Formula, Symmetry, System, Functional, Remark, Result
Sn4Ge4SeSTe6, Cm, -, LDA, doubtful: it includes the strain energy of another functional's geometry, energy of mixing from Sn2Ge2STe3 and Sn2Ge2SeTe3 in the Pm structure -0.022 meV/atom
CrTl2NaCl6 (10-10), P-3m1, film 6.0 angstroms in thickness, CHGNet 0.3.0 (machine-learned potential), -, surface energy 0.04 J/m²
ordered In0.5Ga0.5Se, Pmma, -, LDA, -, hole mass (harmonic mean over directions) 0.169 m_e
Ga3PAs2 (110), Cmc2_1, film 11.6 angstroms in thickness, r²SCAN+SOC, -, electron affinity 3.78 eV